First-principles data

Al (Fm3̄m, no. 225), freestanding 0.71-nm-thick (110)-oriented thin film, thickness 5 ML, temperature 300 K, current direction [11̄0] by PBEsol on rescaled r²SCAN geometries (remark: not checked against measurements) => Sharvin conductance per unit width 12.3 G₀/nm, area-normalized ballistic conductance 1.34 ×10¹⁵ S/m², ballistic conductance per unit area relative to bulk 0.921, conductivity ratio σ/σ_bulk assuming equal, constant relaxation times 0.891
Mo (Im-3m), free-standing 3.94 nm thick (100) film, 25 atomic layers, 300 K, current along [011] by DFT-r2SCAN (remark: not checked against measurements) => Sharvin conductance per unit width 39.1 G₀/nm, area-normalized ballistic conductance 0.769 ×10¹⁵ S/m², ballistic conductance per unit area relative to bulk 0.669, conductivity ratio σ/σ_bulk assuming equal, constant relaxation times 0.430
TiSi (Pnma, no. 62), freestanding 1.3-nm-thick (100)-oriented thin film, atomic layers: 16, termination: Ti on Si (both faces), unrelaxed first interlayer spacing: 0.86 Å, temperature: 300 K, current direction: [010] by RPBE on rescaled r²SCAN geometries (remark: not checked against measurements; very sensitive to the Fermi level) => ballistic conductance per unit width for a Fermi level shift of -0.2 eV 5.27 G₀/nm, ballistic conductance per unit width for a Fermi level shift of -0.1 eV 4.54 G₀/nm, ballistic conductance per unit width for a Fermi level shift of +0.1 eV 3.92 G₀/nm, ballistic conductance per unit width for a Fermi level shift of +0.2 eV 5.03 G₀/nm
CoAl (Pm3̄m, no. 221), freestanding 1.27-nm-thick (100)-oriented thin film, 9-atomic-layer slab, Al termination on both surfaces, 300 K, current ∥ [011] by RPBE on rescaled PBEsol geometries (remark: not checked against measurements) => ballistic conductance per unit width for a Fermi level shift of -0.2 eV 9.41 G₀/nm, ballistic conductance per unit width for a Fermi level shift of -0.1 eV 9.16 G₀/nm, ballistic conductance per unit width for a Fermi level shift of +0.1 eV 10.6 G₀/nm, ballistic conductance per unit width for a Fermi level shift of +0.2 eV 13.0 G₀/nm
MoP (P6̄m2, no. 187), freestanding 0.8-nm-thick (0001)-oriented thin film, 5 atomic layers, Mo-terminated on both sides, ordered H adlayer of 5.5 atoms/nm² on the top surface, T = 300 K, transport along [112̄0] by PBEsol on rescaled r²SCAN geometries (remark: not checked against measurements; functionals differ widely on its moments) => Sharvin conductance per unit width 7.87 G₀/nm, area-normalized ballistic conductance 0.772 ×10¹⁵ S/m², ballistic conductance per unit area relative to bulk 1.23, conductivity ratio σ/σ_bulk assuming equal, constant relaxation times 0.465, ballistic conductance ratio G/G_clean (same crystallographic direction) 0.744
Ag (Fm3̄m, no. 225), freestanding 1.42-nm-thick (111)-oriented thin film, thickness 6 ML, temperature 300 K, current direction [101̄] by RPBE on rescaled r²SCAN geometries (remark: not checked against measurements) => Sharvin conductance per unit width 16.4 G₀/nm, area-normalized ballistic conductance 0.871 ×10¹⁵ S/m², ballistic conductance per unit area relative to bulk 1.00, conductivity ratio σ/σ_bulk assuming equal, constant relaxation times 0.973
NiSi2 (Fm-3m), free-standing 4.97 nm thick (111) film, 48 atomic layers, both faces Si-terminated and cut 0.78 Å above the next Ni layer, 300 K, current along [1-21] by RPBE on rescaled r²SCAN geometries (remark: not checked against measurements) => ballistic conductance per unit width for a Fermi level shift of -0.2 eV 29.1 G₀/nm, ballistic conductance per unit width for a Fermi level shift of -0.1 eV 32.2 G₀/nm, ballistic conductance per unit width for a Fermi level shift of +0.1 eV 34.5 G₀/nm, ballistic conductance per unit width for a Fermi level shift of +0.2 eV 36.2 G₀/nm
NiAl (Pm3̄m, no. 221), freestanding 3.04-nm-thick (110)-oriented thin film, slab of 15 atomic layers, ordered H adlayer (8.6 atoms/nm²) on the top surface, 300 K, transport along [11̄0] by RPBE on rescaled r²SCAN geometries (remark: not checked against measurements) => ballistic conductance per unit width for a Fermi level shift of -0.2 eV 27.2 G₀/nm, ballistic conductance per unit width for a Fermi level shift of -0.1 eV 27.6 G₀/nm, ballistic conductance per unit width for a Fermi level shift of +0.1 eV 28.1 G₀/nm, ballistic conductance per unit width for a Fermi level shift of +0.2 eV 28.7 G₀/nm
TiAl (P4/mmm, no. 123), freestanding 0.92-nm-thick (111)-oriented thin film, 4 atomic layers thick, transport along [112̄] at 300 K, indices refer to the four-atom unit cell by RPBE on rescaled r²SCAN geometries (remark: not checked against measurements; functionals differ widely on its moments) => Sharvin conductance per unit width 5.69 G₀/nm, area-normalized ballistic conductance 0.471 ×10¹⁵ S/m², ballistic conductance per unit area relative to bulk 0.590, conductivity ratio σ/σ_bulk assuming equal, constant relaxation times 0.413, majority-spin ballistic conductance fraction G_maj/(G_maj + G_min) 57 %
W (Im3̄m, no. 229), freestanding 1.12-nm-thick (110)-oriented thin film, thickness 5 ML, temperature 300 K, current direction [001] by DFT-r2SCAN (remark: not checked against measurements) => ballistic conductance per unit width for a Fermi level shift of -0.2 eV 15.5 G₀/nm, ballistic conductance per unit width for a Fermi level shift of -0.1 eV 15.8 G₀/nm, ballistic conductance per unit width for a Fermi level shift of +0.1 eV 18.7 G₀/nm, ballistic conductance per unit width for a Fermi level shift of +0.2 eV 19.5 G₀/nm
IrAl (Pm-3m), free-standing 0.78 nm thick (111) film, 9 atomic layers, both faces Al-terminated, 300 K, current along [10-1] by PBEsol + non-self-consistent spin-orbit coupling on rescaled r²SCAN geometries (remark: not checked against measurements) => Sharvin conductance per unit width 5.45 G₀/nm, area-normalized ballistic conductance 0.544 ×10¹⁵ S/m², ballistic conductance per unit area relative to bulk 1.77, conductivity ratio σ/σ_bulk assuming equal, constant relaxation times 1.46
NbAs (I41md), free-standing 1.18 nm thick (001) film, 8 atomic layers, unlike faces with the top one Nb-terminated, with 8.3 H atoms/nm² adsorbed in an ordered layer on the top face, 300 K, current along the less conductive in-plane <100> axis by PBEsol + non-self-consistent spin-orbit coupling on rescaled r²SCAN geometries (remark: not checked against measurements; functionals differ widely on its moments) => Sharvin conductance per unit width 4.87 G₀/nm, area-normalized ballistic conductance 0.323 ×10¹⁵ S/m², ballistic conductance per unit area relative to bulk 6.96, conductivity ratio σ/σ_bulk assuming equal, constant relaxation times 4.13
WC (P6̄m2, no. 187), freestanding 2.98-nm-thick (0001)-oriented thin film, 21-atomic-layer slab, W termination on both surfaces, 300 K, current ∥ [11̄00] by DFT-r2SCAN (remark: not checked against measurements) => ballistic conductance per unit width for a Fermi level shift of -0.2 eV 14.9 G₀/nm, ballistic conductance per unit width for a Fermi level shift of -0.1 eV 13.4 G₀/nm, ballistic conductance per unit width for a Fermi level shift of +0.1 eV 9.77 G₀/nm, ballistic conductance per unit width for a Fermi level shift of +0.2 eV 8.91 G₀/nm
MoSi2 (I4/mmm), free-standing 0.59 nm thick (101) film, 6 atomic layers, both faces Si-terminated and cut 0.99 Å above the next Mo layer, 300 K, current along [010] by PBEsol + non-self-consistent spin-orbit coupling on rescaled r²SCAN geometries (remark: not checked against measurements) => Sharvin conductance per unit width 5.13 G₀/nm, area-normalized ballistic conductance 0.672 ×10¹⁵ S/m², ballistic conductance per unit area relative to bulk 5.74, conductivity ratio σ/σ_bulk assuming equal, constant relaxation times 4.10
Ru (P6₃/mmc, no. 194), freestanding 1.07-nm-thick (0001)-oriented thin film, thickness 5 ML, temperature 300 K, current direction [11̄00] by RPBE on rescaled r²SCAN geometries (remark: not checked against measurements) => Sharvin conductance per unit width 23.8 G₀/nm, area-normalized ballistic conductance 1.71 ×10¹⁵ S/m², ballistic conductance per unit area relative to bulk 1.24, conductivity ratio σ/σ_bulk assuming equal, constant relaxation times 1.02
Rh (Fm3̄m, no. 225), freestanding 0.66-nm-thick (111)-oriented thin film, slab of 3 atomic layers, ordered O adlayer (8 atoms/nm²) on the top surface, 300 K, transport along [101̄] by RPBE on rescaled r²SCAN geometries (remark: not checked against measurements; functionals differ widely on its moments) => ballistic conductance per unit width for a Fermi level shift of -0.2 eV 13.3 G₀/nm, ballistic conductance per unit width for a Fermi level shift of -0.1 eV 13.0 G₀/nm, ballistic conductance per unit width for a Fermi level shift of +0.1 eV 11.8 G₀/nm, ballistic conductance per unit width for a Fermi level shift of +0.2 eV 11.7 G₀/nm
Pt (Fm3̄m, no. 225), freestanding 0.68-nm-thick (111)-oriented thin film, thickness 3 ML, temperature 300 K, current direction [101̄] by PBEsol + non-self-consistent spin-orbit coupling (remark: not checked against measurements) => Sharvin conductance per unit width 14.0 G₀/nm, area-normalized ballistic conductance 1.60 ×10¹⁵ S/m², ballistic conductance per unit area relative to bulk 0.909, conductivity ratio σ/σ_bulk assuming equal, constant relaxation times 0.879
Ir (Fm-3m), free-standing 0.27 nm thick (110) film, 2 atomic layers, 300 K, current along [1-10] by RPBE on rescaled r²SCAN geometries (remark: not checked against measurements) => ballistic conductance per unit width for a Fermi level shift of -0.2 eV 5.96 G₀/nm, ballistic conductance per unit width for a Fermi level shift of -0.1 eV 6.13 G₀/nm, ballistic conductance per unit width for a Fermi level shift of +0.1 eV 6.81 G₀/nm, ballistic conductance per unit width for a Fermi level shift of +0.2 eV 7.11 G₀/nm
TiSi2 (Fddd), free-standing 1.85 nm thick (010) film, with a the shortest axis and c the longest, 27 atomic layers, both faces Si-terminated and cut 0.72 Å above the next Ti layer, 300 K, current along [10-1] by PBEsol on rescaled r²SCAN geometries (remark: not checked against measurements) => Sharvin conductance per unit width 10.5 G₀/nm, area-normalized ballistic conductance 0.441 ×10¹⁵ S/m², ballistic conductance per unit area relative to bulk 0.754, conductivity ratio σ/σ_bulk assuming equal, constant relaxation times 0.506
NiSi (Pnma, no. 62), freestanding 0.17-nm-thick (010)-oriented thin film, 1 atom thick, at 300 K, current in the [001] direction by DFT-r2SCAN (remark: not checked against measurements; as cut, the layer is separate chains rather than a bonded sheet; partly reconstructed from the ideal cut) => Sharvin conductance per unit width 1.98 G₀/nm, area-normalized ballistic conductance 0.919 ×10¹⁵ S/m², ballistic conductance per unit area relative to bulk 1.83, conductivity ratio σ/σ_bulk assuming equal, constant relaxation times 1.19
Al3Sc (Pm-3m), free-standing 1.84 nm thick (100) film, 9 atomic layers, both faces Al-terminated, 300 K, current along [010] by DFT-r2SCAN (remark: not checked against measurements) => ballistic conductance per unit width for a Fermi level shift of -0.2 eV 13.5 G₀/nm, ballistic conductance per unit width for a Fermi level shift of -0.1 eV 12.5 G₀/nm, ballistic conductance per unit width for a Fermi level shift of +0.1 eV 10.9 G₀/nm, ballistic conductance per unit width for a Fermi level shift of +0.2 eV 10.9 G₀/nm
ZrN (Fm3̄m, no. 225), freestanding 1.72-nm-thick (111)-oriented thin film, 13-atomic-layer slab, Zr termination on both surfaces, 300 K, current ∥ [101̄] by RPBE on rescaled r²SCAN geometries (remark: not checked against measurements; functionals differ widely on its moments) => Sharvin conductance per unit width 13.9 G₀/nm, area-normalized ballistic conductance 0.623 ×10¹⁵ S/m², ballistic conductance per unit area relative to bulk 0.559, conductivity ratio σ/σ_bulk assuming equal, constant relaxation times 0.274, majority-spin ballistic conductance fraction G_maj/(G_maj + G_min) 44 %
CoSi₂ (Fm3̄m, no. 225), freestanding 0.61-nm-thick (111)-oriented thin film, 6 atomic layers, Si termination top and bottom, bulk-truncated d12(Si–Co) = 0.77 Å, ordered N adatoms (8.2 nm⁻²) on the top face only, 300 K, I ∥ [101̄] by DFT-r2SCAN (remark: not checked against measurements; the adsorbed layer is unstable against desorbing as molecules) => ballistic conductance per unit width for a Fermi level shift of -0.2 eV 5.94 G₀/nm, ballistic conductance per unit width for a Fermi level shift of -0.1 eV 5.51 G₀/nm, ballistic conductance per unit width for a Fermi level shift of +0.1 eV 4.66 G₀/nm, ballistic conductance per unit width for a Fermi level shift of +0.2 eV 4.11 G₀/nm
Cu (Fm-3m), free-standing 3.92 nm thick (111) film, 19 atomic layers, 300 K, current along [10-1] by DFT-r2SCAN (remark: not checked against measurements) => Sharvin conductance per unit width 58.8 G₀/nm, area-normalized ballistic conductance 1.16 ×10¹⁵ S/m², ballistic conductance per unit area relative to bulk 0.989, conductivity ratio σ/σ_bulk assuming equal, constant relaxation times 0.931